Computed values

cesium copper oxide (CsCuO₂) [I4₁/amd] by GGA-PBE → energy of formation -0.99 eV/atom